{"compound": "rhombohedral AlLaO3", "system": "Ge_{i} migration, path: the lowest for long-range travel along one line, charge +4", "method": "DFT (r2SCAN)", "remark": "rough, as the host's stress is far from linear; a rival form or path lies close; it may have changed its form; not checked against measurements", "migration barrier at +1% strain under uniaxial stress along [100] in the most favourable orientation [eV]": 1.385}